Computed values

Crystal; Case; Method; Remark; Free energy of the pre-reaction complex with respect to the isolated reactants at 25 °C [kJ/mol]; ΔGPC relative to isolated reactants (T = 25 °C) [kJ/mol]
Nb–N bond breaking by acid (H3O⁺) hydrolysis at an oxidized niobium nitride surface in water (cluster model: NbO(OH)2-NHNbO(OH)2); explicit solvation by 3 extra waters, 1 molar etchant, hydrolytic mechanism; r²SCAN-D4/SMD//B3LYP-D4; "this method missed its lab check; includes the metal's uptake of water; the metal may hold too few waters; forms with a further bridge, which can be much lower, were left out"; -57.4; -100.6